First-principles data

Calculations on S in an interstitial position (S$_\text{i}$) in orthorhombic RhSi in Pnma, orthorhombic (in equilibrium with S$_2$ at 1 bar, compound phases excluded) with PBEsol on rescaled r2SCAN geometries (remark: not checked against measurements) yield a log10 of the sulfur solubility (atoms per host atom) at 100 °C of -45.5, a log10 of the sulfur solubility (atoms per host atom) at 400 °C of -27.7 and a log10 of the sulfur solubility (atoms per host atom) at 800 °C of -19.5.
With r2SCAN on rescaled RPBE geometries, we obtain for the S–vacancy complex in cubic Co in Fm-3m, cubic (FM order, vacancy fraction at its equilibrium value, P_S$_2$ = 1 bar, formation of compound phases not considered) (remark: not checked against measurements; it has a very soft mode at the vacancy, so its vibrations are rough; this functional tends to overestimate metals' moments) a log10 of the sulfur solubility (atoms per host atom) at 100 °C of -10.6, a log10 of the sulfur solubility (atoms per host atom) at 400 °C of -7.0 and a log10 of the sulfur solubility (atoms per host atom) at 800 °C of -5.3.